Computed values

At the r²SCAN level, La3Rh4Sn4 [I-43m] shows a colour CIELAB (L*) of 78, a colour CIELAB (a*) of -1, a colour CIELAB (b*) of 3 and a colour CIELAB (C*) of 3.
According to r²SCAN, PdIn2 [No. 140] has a colour CIELAB (L*) of 82, a colour CIELAB (a*) of 7, a colour CIELAB (b*) of -2 and a colour CIELAB (C*) of 7.
According to r²SCAN, Ca2RuSn3 [No. 194] has a colour CIELAB (L*) of 81, a colour CIELAB (a*) of 0.00, a colour CIELAB (b*) of 3 and a colour CIELAB (C*) of 3.
At the r²SCAN level, NbRuRhGe [I-4m2] shows a colour CIELAB (L*) of 79, a colour CIELAB (a*) of 1, a colour CIELAB (b*) of -3 and a colour CIELAB (C*) of 3.
At the r²SCAN level, LiZr5P6 [C2/m] shows a colour CIELAB (L*) of 68, a colour CIELAB (a*) of 1, a colour CIELAB (b*) of -2 and a colour CIELAB (C*) of 2.
At the r²SCAN level, AcMgPtZn2 [Imm2] shows a colour CIELAB (L*) of 82, a colour CIELAB (a*) of 7, a colour CIELAB (b*) of 4 and a colour CIELAB (C*) of 8.
According to r²SCAN, HfIr4Sn6 [No. 121] has a colour CIELAB (L*) of 70, a colour CIELAB (a*) of 0.00, a colour CIELAB (b*) of -8 and a colour CIELAB (C*) of 8.
According to r²SCAN, Ta2Ni7 [C2/m] has a colour CIELAB (L*) of 81, a colour CIELAB (a*) of 4, a colour CIELAB (b*) of -1 and a colour CIELAB (C*) of 4.
At the r²SCAN+rVV10 level, FrPtP [No. 14] shows a colour CIELAB (L*) of 67, a colour CIELAB (a*) of 1, a colour CIELAB (b*) of 3 and a colour CIELAB (C*) of 3.
According to r²SCAN, YMgSe2 [No. 160] has a colour CIELAB (L*) of 62, a colour CIELAB (a*) of -6, a colour CIELAB (b*) of 11 and a colour CIELAB (C*) of 13.
At the r²SCAN level, BaCu4As2 [No. 65] shows a colour CIELAB (L*) of 69, a colour CIELAB (a*) of -4, a colour CIELAB (b*) of 2 and a colour CIELAB (C*) of 4.
According to r²SCAN, Ru2AlSn [No. 123] has a colour CIELAB (L*) of 71, a colour CIELAB (a*) of -3, a colour CIELAB (b*) of -3 and a colour CIELAB (C*) of 4.
At the r²SCAN level, Nb3NiAl3Ge2 [No. 189] shows a colour CIELAB (L*) of 76, a colour CIELAB (a*) of 2, a colour CIELAB (b*) of -2 and a colour CIELAB (C*) of 2.
At the r²SCAN level, Ca2Pt5Au5 [No. 47] shows a colour CIELAB (L*) of 81, a colour CIELAB (a*) of 0.00, a colour CIELAB (b*) of 4 and a colour CIELAB (C*) of 4.
According to r²SCAN, BaMgIn [No. 12] has a colour CIELAB (L*) of 79, a colour CIELAB (a*) of 0.00, a colour CIELAB (b*) of -1 and a colour CIELAB (C*) of 1.
At the r²SCAN level, BaCd [No. 221] shows a colour CIELAB (L*) of 81, a colour CIELAB (a*) of -8, a colour CIELAB (b*) of -2 and a colour CIELAB (C*) of 8.
At the r²SCAN level, La2Ni2Al3 [No. 12] shows a colour CIELAB (L*) of 79, a colour CIELAB (a*) of 0.00, a colour CIELAB (b*) of 1 and a colour CIELAB (C*) of 1.
According to r²SCAN, Nb4Al [Fmmm] has a colour CIELAB (L*) of 82, a colour CIELAB (a*) of 0.00, a colour CIELAB (b*) of 5 and a colour CIELAB (C*) of 5.
According to r²SCAN+rVV10, Ca6LaTe8 [No. 225] has a colour CIELAB (L*) of 52, a colour CIELAB (a*) of 0.00, a colour CIELAB (b*) of -12 and a colour CIELAB (C*) of 12.
According to r²SCAN, YScAu2Ga2 [No. 164] has a colour CIELAB (L*) of 76, a colour CIELAB (a*) of -2, a colour CIELAB (b*) of 7 and a colour CIELAB (C*) of 7.
At the r²SCAN level, La2Ir3Al9 [No. 63] shows a colour CIELAB (L*) of 77, a colour CIELAB (a*) of -3, a colour CIELAB (b*) of 0.00 and a colour CIELAB (C*) of 3.
According to r²SCAN, CuIn [No. 63] has a colour CIELAB (L*) of 88, a colour CIELAB (a*) of -2, a colour CIELAB (b*) of -2 and a colour CIELAB (C*) of 2.
According to r²SCAN, Pd8SiBi2 [No. 12] has a colour CIELAB (L*) of 79, a colour CIELAB (a*) of 0.00, a colour CIELAB (b*) of 7 and a colour CIELAB (C*) of 7.
At the r²SCAN level, Zr2CP [No. 194] shows a colour CIELAB (L*) of 70, a colour CIELAB (a*) of 2, a colour CIELAB (b*) of -4 and a colour CIELAB (C*) of 5.
According to r²SCAN, bcc Cr has a colour CIELAB (L*) of 76, a colour CIELAB (a*) of 1, a colour CIELAB (b*) of 0.00 and a colour CIELAB (C*) of 1.
At the r²SCAN level, Co2IrPd [No. 123] shows a colour CIELAB (L*) of 86, a colour CIELAB (a*) of -2, a colour CIELAB (b*) of 3 and a colour CIELAB (C*) of 4.
At the r²SCAN+rVV10 level, CaBi2Sb [No. 123] shows a colour CIELAB (L*) of 90, a colour CIELAB (a*) of 1, a colour CIELAB (b*) of 3 and a colour CIELAB (C*) of 3.
According to r²SCAN, ScHfPd4Ga2 [No. 187] has a colour CIELAB (L*) of 66, a colour CIELAB (a*) of 8, a colour CIELAB (b*) of -13 and a colour CIELAB (C*) of 15.
According to r²SCAN, Cr3N2 [No. 167] has a colour CIELAB (L*) of 78, a colour CIELAB (a*) of -1, a colour CIELAB (b*) of 4 and a colour CIELAB (C*) of 4.
At the r²SCAN+rVV10 level, RhGe2Te2Se2 [C2/m] shows a colour CIELAB (L*) of 73, a colour CIELAB (a*) of 2, a colour CIELAB (b*) of 4 and a colour CIELAB (C*) of 5.
According to r²SCAN, V4FeGaC2 [P-6m2] has a colour CIELAB (L*) of 78, a colour CIELAB (a*) of 3, a colour CIELAB (b*) of 2 and a colour CIELAB (C*) of 4.
At the r²SCAN level, LiMoFeAl [No. 216] shows a colour CIELAB (L*) of 84, a colour CIELAB (a*) of 1, a colour CIELAB (b*) of 3 and a colour CIELAB (C*) of 3.